Computed values

GeMo7S16 (space group Cm) by r2SCAN+D4 → bulk modulus 52 GPa
La4O2Si (space group R-3m) by r2SCAN → bulk modulus 64 GPa
RhPdB (space group P21/m) by r2SCAN+rVV10 → bulk modulus 228 GPa
NNbTa (space group P4/nmm) by r2SCAN → bulk modulus 269 GPa